Simulation summary

AgCo3CrSe5 (space group Pm) by DFT-r2SCAN -> magnetic moment 0.00 μB per atom
manganese tetraborate (MnB$_4$O$_7$) (space group R$\bar{3}$) by r²SCAN+U -> magnetic moment 0.00 μB per atom
ILuO$_7$S (space group P$\bar{1}$) by r²SCAN+rVV10 -> magnetic moment 0.00 μB per atom
Be$_2$Re$_3$Si$_4$ (space group Fddd) by DFT-PBE -> magnetic moment 0.00 μB per atom
ferric oxide (Fe$_2$O$_3$) (space group C2) by DFT-r2SCAN -> magnetic moment 0.50 μB per atom; vs measured: Fe2O3 (γ): saturation moment per atom = 0.48 μB (0 K)
CaFe$_2$O$_6$Pb (space group C2/m) by r²SCAN+rVV10 -> magnetic moment 0.00 μB per atom
BiRhTb (space group P$\bar{6}$2m) by DFT-r2SCAN (remark: 4f moments left out) -> magnetic moment 0.00 μB per atom
potassium metaphosphate (KPO$_3$) (space group P2$_1$2$_1$2$_1$) by DFT-r2SCAN -> magnetic moment 0.00 μB per atom
BaHg$_2$Pb$_2$ (space group I4/mmm) by DFT-r2SCAN -> magnetic moment 0.00 μB per atom
LiTiO(PO4) (space group Pnma) by DFT-r2SCAN -> magnetic moment 0.00 μB per atom
H$_5$I$_3$NP (space group P$\bar{1}$) by r²SCAN+D4 -> magnetic moment 0.00 μB per atom
Li3LuO3 (space group R-3c) by DFT-r2SCAN -> magnetic moment 0.00 μB per atom
DyRh3C (space group Pm-3m) by DFT-r2SCAN (remark: 4f moments left out) -> magnetic moment 0.00 μB per atom
Cu4Mn5F18 (space group C2) by DFT-r2SCAN -> magnetic moment 0.19 μB per atom
BGa$_2$Ir$_6$ (space group I4/m) by DFT-PBE -> magnetic moment 0.00 μB per atom
La$_5$Pb$_3$Sb (space group P6$_3$/mcm) by DFT-r2SCAN -> magnetic moment 0.00 μB per atom